Simulation summary

Calculations on LuScVFe3 in R3m with DFT-r2SCAN yield a shear modulus μ of 61 GPa and a Young's modulus (Y) of 150 GPa.
With DFT-r2SCAN, we obtain for cubic NbFeCoGa in No. 216 a shear modulus μ of 100 GPa and a Young's modulus (Y) of 252 GPa.
Calculations on rhombohedral NaInSe<sub>2</sub> in No. 166 with r²SCAN+rVV10 yield a shear modulus μ of 29 GPa and a Young's modulus (Y) of 71 GPa.
Calculations on BaZnFeF7 in P21/c with r²SCAN+U yield a shear modulus μ of 30 GPa and a Young's modulus (Y) of 77 GPa.
Calculations on trigonal BaMg<sub>3</sub>Cd<sub>2</sub>Bi<sub>4</sub> in No. 164 with DFT-r2SCAN yield a shear modulus μ of 16 GPa and a Young's modulus (Y) of 43 GPa.
Calculations on tetragonal Hf<sub>5</sub>Zn<sub>4</sub> in No. 139 with DFT-r2SCAN yield a shear modulus μ of 60 GPa and a Young's modulus (Y) of 155 GPa.
With r²SCAN+rVV10, we obtain for Pb2CrO5 in C2/m a shear modulus μ of 19 GPa and a Young's modulus (Y) of 49 GPa.
Calculations on monoclinic Hf<sub>3</sub>W<sub>6</sub>Si<sub>10</sub>O<sub>35</sub> in No. 5 with r²SCAN+U yield a shear modulus μ of 69 GPa and a Young's modulus (Y) of 182 GPa.
With DFT-r2SCAN, we obtain for tetragonal Mn<sub>2</sub>Ag in No. 139 a shear modulus μ of 48 GPa and a Young's modulus (Y) of 123 GPa.
With r²SCAN+U, we obtain for monoclinic MnFe<sub>3</sub>In<sub>3</sub>GaO<sub>12</sub> in No. 15 a shear modulus μ of 74 GPa and a Young's modulus (Y) of 197 GPa.
Calculations on orthorhombic Fe<sub>2</sub>RuO<sub>6</sub> in No. 60 with r²SCAN+U yield a shear modulus μ of 86 GPa and a Young's modulus (Y) of 226 GPa.
Calculations on tetragonal Ba<sub>2</sub>As in No. 139 with r²SCAN+rVV10 yield a shear modulus μ of 14 GPa and a Young's modulus (Y) of 36 GPa.
Calculations on trigonal Zr<sub>3</sub>I<sub>4</sub>Br<sub>2</sub> in No. 157 with DFT-r2SCAN yield a shear modulus μ of 9 GPa and a Young's modulus (Y) of 22 GPa.
Calculations on monoclinic Pb<sub>5</sub>HfO<sub>8</sub> in No. 10 with r²SCAN+rVV10 yield a shear modulus μ of 14 GPa and a Young's modulus (Y) of 39 GPa.
With DFT-PBEsol, we obtain for trigonal Li<sub>4</sub>TaV<sub>2</sub>Mo<sub>5</sub>N<sub>12</sub> in No. 150 a shear modulus μ of 185 GPa and a Young's modulus (Y) of 446 GPa.
With DFT-r2SCAN, we obtain for Fe2Se3 in C2/c a shear modulus μ of 12 GPa and a Young's modulus (Y) of 30 GPa.